{"compound": "surface obtained from bare rutile GeO2(110) by removing 3.7 O per nm² and incorporating 2 Cl for every O lost", "system": "1.07 nm² supercell", "method": "RPBE//r2SCAN+rVV10", "remark": "sensitive to the slab's thickness", "shift of the vacuum level from the unmodified surface (against the potential deep in the slab) [eV]": 0.08}
{"compound": "an extra Sr atom in phosphosilicate glass with one P to eight Si", "system": "charge +2, Fermi level at mid-gap, mean over cells' lowest sites", "method": "HSE06 on r2SCAN geometries", "remark": "not checked against measurements; the glass is a bond-switching model", "solution energy (against a free Sr atom) [eV]": -4.91}
{"compound": "SiH4 on Br-precovered Mo(321) (6.3 Br/nm²)", "system": "supercell area of 1.11 nm²", "method": "rev-vdW-DF2", "remark": "the layer rearranges into a higher form than its reference, and a lower one may exist; an adsorbed state may be short-lived; it may split as it lands", "shortest bond from adsorbate Si to surface Mo [Å]": 2.47, "shortest bond from adsorbate H to surface Mo [Å]": 1.82, "longest Si-H bond length within the adsorbate [Å]": 1.74}
{"compound": "bare Ag(111) surface", "system": "ordered monolayer of the phosphonic acid C11H26NO3P (R-PO(OH)2 → RPO3H* + ½ H2, R = 11-aminoundecyl), grafting density 3.47 molecules/nm², 1 per simulation cell", "method": "r2SCAN+rVV10 on rev-vdW-DF2 geometries", "remark": "this kind of calculation missed its lab check; such changes were mostly too negative", "change in work function on coating [eV]": -1.15}
{"compound": "SiO2 on Si(001)", "system": "O atom (bonded to 2 Si at 1.60 to 1.73 Å with an angle of 137°; 3.7 Å from the defect's centre; 0.2 Å into the amorphous SiO2 from the interface) at a regular Si-Si bond with added H (charge -1; 0.3 Å into the amorphous SiO2 from the interface) in a stack", "method": "r2SCAN ΔSCF on HSE06 geometries", "remark": "atoms' shifts narrowly missed their lab check; one small model of the interface; the passivant doesn't stay bonded at the defect", "core-level O 1s binding-energy shift (relative to the mean line inside the amorphous SiO2 without the defect) [eV]": -2.26}
{"compound": "cubic BN", "space_group": "F-43m, No. 216", "system": "Se_N center, using elemental reference phases for the atomic chemical potentials", "method": "rev-vdW-DF2 with HSE06 band edges", "remark": "not converged with the cell's size; not checked against measurements", "formation energy with Fermi level in mid gap [eV]": 9.36, "most stable charge with Fermi level in mid gap [e]": 1}
{"compound": "amorphous oxide with a metal composition of In:Ga:Zn = 1:4:1", "system": "Ga atom (neighbours O at 1.83, 1.84 and 1.89 Å; H at 1.56 Å; nearest metal Ga at 3.12 Å; 1.5 Å from the defect) at an O vacancy holding two H (charge +2; as one H on metal and a hydroxyl; the missing O was bonded to 3 Ga; nearest metals Ga at 1.5 Å, Zn at 2.9 Å, Ga at 3.0 Å, Ga at 3.0 Å and Ga at 3.0 Å)", "method": "r²SCAN", "remark": "not checked against measurements; a learned potential made the glass; includes a lasting rearrangement of the glass; without the cell's charged background, about 0.2 eV higher per unit of positive charge; with the core hole its sign may differ", "initial-state Ga 1s binding-energy shift (relative to its element's mean in the defect-free film) [eV]": -0.23, "initial-state Ga 1s binding-energy shift (relative to the same atom without the defect) [eV]": -0.12}
{"compound": "initially bare α-Al2O3(0001), then modified (O replaced by 2 F: 7.3 per nm²)", "system": "recoil ejection of AlF from the surface, kick along the outward normal to the group AlF as a whole, which has 1 Al-O and 2 Al-F bonds to the surface and whose Al lies 0.88 Å below the highest atom, 1.37 nm² cell at 0 K", "method": "RPBE on r2SCAN geometries", "remark": "not checked against measurements", "frozen-atom removal energy (to take neutral AlF far away with every atom frozen) [eV]": 10.25}
{"compound": "AlClI2* dissociation to AlI2* + Cl* on the Al/Co termination of CoAl(110), Cl-precovered at 6.6 nm⁻²", "system": "supercell area of 0.91 nm²", "method": "rev-vdW-DF2", "remark": "this method missed its lab check on clean surfaces' barriers; the layer rearranges into a higher form than its reference, and a lower one may exist; the program warned about an electronic state; no saddle was found on the path", "energy of the proposed path's top above the adsorbed reactant [eV]": 0.62}
{"compound": "H2 adsorbed on Rh(111) precovered with 2.5 (MeCp) per nm²", "system": "1.57 nm² cell", "method": "rev-vdW-DF2", "remark": "this method missed its lab check on clean surfaces; an adsorbed state may be short-lived; only a state on top of the layer, and a chemisorbed one may have been missed; it may split as it lands", "adsorption energy (negative if bound) [eV]": -0.07}
{"compound": "cubic Si", "space_group": "Fd-3m, No. 227", "system": "positive (interstitial-type) Frank partial with an Ru interstitial, Burgers vector 1/3⟨111⟩, line along ⟨110⟩, fault plane (111), core structure: 5/7 ring, with every atom fourfold, one defect per 15.4 Å of line", "method": "r²SCAN", "distance from Ru to its nearest atom (in the bulk, charge 0) [Å]": 2.44, "Löwdin charge of Ru (in the bulk, charge 0) [e]": 0.22, "Hirshfeld moment of Ru (in the bulk, charge 0) [μB]": 0.96, "relaxation volume (in the bulk, charge 0) [Å³]": 2.2}
{"compound": "TS3 (aq.) of HF2⁻/NH4⁺ etching of the Zr-O bond in cluster Zr(OH)3-OZr(OH)3 modelling ZrO2", "system": "3 further explicit waters, etchant at 1 mol/L, its parts already together, a path on which the metal first binds the new group; at this point: 2 H transfers", "method": "B3LYP-D4/C-PCM", "Zr-O distance (bond to the leaving group) [Å]": 2.086, "magnitude of the imaginary frequency [cm-1]": 421}
{"compound": "the intermediate in the aqueous oxidation of the Si-Si bond of SiH3-SiH3 (a cluster model of silicon) by HO2⁻", "system": "6 further explicit waters, etchant at 1 mol/L, multistep oxidation; at this point: with the bond whole", "method": "B3LYP-D4/C-PCM", "Si-Si distance (bond to the leaving group) [Å]": 2.350}
{"compound": "Rh(acac) + H2S → RhH(acac)(SH) (oxidative addition, gas phase)", "system": "acac: acetylacetonate", "method": "PBE0-D3(BJ)//ωB97X-D3(BJ)", "remark": "the same calculation in ωB97M-V missed its lab check on activation energies; a ground state's spin is unsure", "transition-state enthalpy at 298 K (relative to the separated reactants, singlet path, step 2 of 2) [kJ/mol]": -122.1}
{"compound": "β-Si3N4(0001) slab terminated by 6.0 OH and 6.0 NH per square nanometer of surface", "system": "N atom (in C8H25N4Ti; bonded to H, 2 C and Ti; donating an H bond to O) of reacted Ti(NMe2)4 (turned into C8H25N4Ti (with H from the slab, on O)), adsorbate coverage of 0.67 per nm²", "method": "r2SCAN on r2SCAN+rVV10 geometries", "remark": "the surface is metastable, as it has a lower form; other products may be lower", "Bader charge of N (ground state) [e]": -1.20, "Bader charge of N (with the core hole, counting its charge) [e]": -1.20, "adsorbate's gain of Bader electrons with the core hole (which overstates the charge transfer)": 0.08}
{"compound": "(110)-oriented germanium with hydrogen surface termination outside the reaction site", "system": "band of the Ge-H stretch of GeH bonded to three Ge (2 modes per cell) beside the reacting site before the step BH3(g) → BH2* + H* (at two bonded surface atoms (bare Ge and bare Ge)), 1.4 nm² surface cell", "method": "PBEsol", "remark": "not checked against measurements", "infrared intensity (per cell, field normal to the surface) [km/mol]": 29}
{"compound": "polar orthorhombic (Pca21) Hf0.5Zr0.5O2 with La on 6.25% of the cation sites, compensating vacancies on 1.56% of the O sites and uncompensated vacancies on 1.56% of the O sites", "system": "stress-free, one quasi-random Hf15Zr15La2O62 cell, uniform polarization reversal with the polar and spacer layers swapping roles", "method": "r2SCAN+rVV10", "mean travel of the anions relative to the cations [Å]": 0.516, "effective charge of an anion over its travel [e]": -1.99}
{"compound": "HfZrO4", "space_group": "Pc", "system": "C on O's site next to Sr on Hf's site, polar orthorhombic phase, Hf and Zr in alternate (001) planes, charge 0, on the O site with 2 Zr at 2.04 to 2.16 Å and 1 Hf at 2.13 Å, atom: Sr with 7 O at 2.26 to 2.87 Å, part of the defect", "method": "PBEsol ΔSCF on r2SCAN geometries", "remark": "such values missed their lab check, which had only other elements", "core-level Sr 3d binding-energy shift (relative to Sr on Hf's site at charge -2) [eV]": 0.64}
{"compound": "a-Ga-Zn-O (cation ratio Ga:Zn = 2:1)", "system": "Zn atom (bonded to 4 O; 3.93 Å from the defect) at an O vacancy holding two H (charge +2; as one H on metal and a hydroxyl; the missing O was bonded to 2 Ga and 2 Zn; nearest metals Ga at 1.7 Å, Ga at 2.3 Å, Zn at 2.4 Å, Zn at 2.5 Å and Ga at 3.5 Å)", "method": "HSE06 on r2SCAN geometries", "remark": "such values missed their lab check; a learned potential made the glass", "quadrupole coupling C_Q of ⁶⁷Zn [MHz]": 20.8}
{"compound": "SiO2", "system": "Si primary knock-on atom (PKA), α-quartz phase, one run, 32.6 eV primary knock-on atom with 4 bonds to O, 180 atoms, T = 0 K, initial velocity along [-0.41 0.18 0.24 -1] at 51° to one of its bond vectors, aimed 1.2 Å off the O atom 1.1 Å ahead", "method": "PBEsol on r2SCAN geometries", "remark": "not checked against measurements", "energy stored in the relaxed damage [eV]": 9.03}
{"compound": "amorphous Ga2O3", "system": "O atom (bonded to 3 Ga; 3.88 Å from the defect) at an O vacancy (charge 0; the missing O was bonded to 4 Ga; nearest metals Ga at 1.2 Å, Ga at 1.7 Å, Ga at 2.2 Å, Ga at 2.5 Å and Ga at 3.5 Å)", "method": "LAK on r2SCAN geometries", "remark": "such values missed their lab check; a learned potential made the glass", "quadrupole coupling C_Q of ¹⁷O [MHz]": 3.96}
{"compound": "reaction ZrHCpCl2* → ZrCpCl2* + H* on Al-terminated D023-ZrAl3(110)", "method": "harmonic transition-state theory on r2SCAN+rVV10//rev-vdW-DF2", "remark": "the same calculation in rev-vdW-DF2 missed its lab check on barriers", "log10 of the forward rate constant in s⁻¹ (200 °C)": 8.7, "log10 of the forward rate constant in s⁻¹ (300 °C)": 9.5, "log10 of the forward rate constant in s⁻¹ (400 °C)": 10.1, "log10 of the backward rate constant in s⁻¹ (300 °C, per site at unit coverages)": 10.6}
{"compound": "Si-C bond-breaking step in wet etching of low-k SiCOH (modeled by the Si(CH3)(OH)2-CH3 cluster) by aqueous HF2⁻", "system": "3 additional explicit water molecules, 1 M etchant, associative mechanism", "method": "PBE0-D3(BJ)/SMD//B3LYP-D4", "remark": "this method missed its lab check; the change with temperature is unreliable", "log10 of the Eyring rate per bond in s⁻¹ (80 °C, 1 mol/L of etchant)": -12.0}
{"compound": "amorphous InGaZnO4 generated with a cooling rate of 3 K/ps", "system": "O atom (neighbours Ga at 1.80 Å (which has 4 O), Zn at 1.96 Å (4 O), Zn at 1.99 Å (5 O); 3.98 Å from the defect) at an O vacancy holding one H (charge -1; as H on metal; the missing O was bonded to 2 In and 2 Zn; nearest metals In at 1.7 Å, Zn at 1.9 Å, In at 2.1 Å, Zn at 2.4 Å and Ga at 3.4 Å)", "method": "HSE06 ΔSCF on r2SCAN geometries", "remark": "not checked against measurements; a learned potential made the glass; it may ionize in a larger cell; metals trap two of the electrons, and in HSE06 such forms are almost never as stable as charge +1; without the cell's charged background, about 0.2 eV higher per unit of positive charge", "core-level O 1s binding-energy shift (relative to its element's mean in the defect-free film) [eV]": -0.82}
{"compound": "α-PbO2-type TiO2 with 2 Ga and 1 Mo both substituting for Ti per 16 formula units", "system": "most stable of the configurations tested, unstressed", "method": "PBEsol", "remark": "the same calculation in r2SCAN+rVV10 missed its lab check; these methods wrongly put other TiO2 phases below rutile; the α-PbO2-type cell's phonons weren't tested", "energy relative to the rutile phase [meV per formula unit]": -16.8}
{"compound": "glassy In2O3", "system": "O atom (bonded to 3 In; 2.67 Å from the defect) at an O vacancy (charge 0; the missing O was bonded to 4 In; nearest metals In at 1.7 Å, In at 2.2 Å, In at 2.3 Å, In at 2.6 Å and In at 3.8 Å)", "method": "HSE06 on r2SCAN geometries", "remark": "such values missed their lab check; a learned potential made the glass; it may ionize in a larger cell; includes a lasting rearrangement of the glass", "quadrupole coupling C_Q of ¹⁷O [MHz]": -3.05}
{"compound": "gaseous TiCl2(NH2)", "system": "name: amidodichlorotitanium", "method": "G0W0@ωB97X-D3(BJ)//ωB97X-D3(BJ)", "remark": "not checked against measurements", "binding energy of occupied level 7 (counted from the highest, with levels of like energy grouped) [eV]": 13.2, "binding energy of occupied level 8 (counted from the highest, with levels of like energy grouped) [eV]": 14.1, "binding energy of occupied level 9 (counted from the highest, with levels of like energy grouped) [eV]": 17.1, "binding energy of occupied level 10 (counted from the highest, with levels of like energy grouped) [eV]": 24.3, "binding energy of occupied level 11 (counted from the highest, with levels of like energy grouped) [eV]": 26.7}
{"compound": "β-ZrF4(100) with one added ZrF4 unit", "system": "ligand transfer F* + SOCl2 → Cl* + SOFCl, which hands Cl to the added Zr atom (originally bonded to 6 F), 1.54 nm² cell", "method": "r2SCAN+rVV10", "length of the new Cl-Zr bond in the product [Å]": 2.33}
{"compound": "clean Si(001)-2×1 capped by two atomic layers of Ge", "system": "neutral Te atom on Si's site, 2.36 nm² supercell", "method": "RPBE//r2SCAN+rVV10", "remark": "r2SCAN+rVV10 missed its lab check; includes a rearrangement of the surface; may include the trapping of the dopant's carrier", "segregation energy from the ninth atomic layer to the third atomic layer (under a dimer row) (negative if favourable) [eV]": -1.35}
{"compound": "monoclinic (P21/c) ZrO2 with Sc on 12.5% of the cation sites and compensating vacancies on 3.12% of the O sites", "system": "clamped to the polar phase's (001) plane at +2% biaxial strain, in its own lowest orientation, one quasi-random Zr28Sc4O62 cell", "method": "PBEsol", "remark": "not checked against measurements; the polar phase is strongly distorted", "energy relative to the polar Pca21 film [meV per formula unit]": -75.2}
{"compound": "hafnon (HfSiO4)", "system": "Pb_Si center", "method": "DD-RSH-CAM", "remark": "this charge state isn't settled", "distance from the Pb atom to its nearest neighbour, O (charge -2) [Å]": 2.13, "displacement of the Pb atom from the lattice site (charge -2) [Å]": 0.59}
{"compound": "substitutional Y on the Zr site in amorphous Zr41Si11N48", "system": "average over sites", "method": "r²SCAN", "remark": "not checked against measurements; a learned potential made the glass; some hops don't start from their lowest state; some hops differ from the host atom's; sites were chosen for an easy hop of the host's atom", "binding energy to a neighbouring Zr vacancy (positive if they attract) [eV]": 0.09, "activation energy of the vacancy hop relative to Zr's own (barrier difference less binding) [eV]": -0.63}